Calculations on Ag<sub>3</sub>LiO<sub>4</sub> [Pm-3n] with DFT (r2SCAN) yield a net magnetization of 0.0 μB per atom.
Calculations on defect chalcopyrite cadmium thiogallate [I-4] with r2SCAN+rVV10 yield a net magnetization of 0.0 μB per atom.
With DFT (r2SCAN), we obtain for Ni<sub>4</sub>P<sub>4</sub>Y [P4/mmm] a net magnetization of 0.0 μB per atom.
Calculations on As<sub>2</sub>Ba<sub>3</sub>F<sub>2</sub>Mg [P-1] with DFT (r2SCAN) yield a net magnetization of 0.0 μB per atom.
With DFT (r2SCAN), we obtain for AlCuS<sub>4</sub>Zn<sub>2</sub> [Pmn2<sub>1</sub>] a net magnetization of 0.0 μB per atom.
Calculations on LaSbTe [P4/nmm] with DFT (LDA) yield a net magnetization of 0.0 μB per atom.
Calculations on ordered Cs<sub>0.5</sub>Na<sub>0.5</sub>Ge<sub>0.5</sub>Si<sub>2.5</sub>As<sub>3</sub> [P2<sub>1</sub>/m] with DFT (r2SCAN) yield a net magnetization of 0.0 μB per atom.
Calculations on SeTeTlY [P2<sub>1</sub>/m] with r2SCAN+rVV10 yield a net magnetization of 0.0 μB per atom.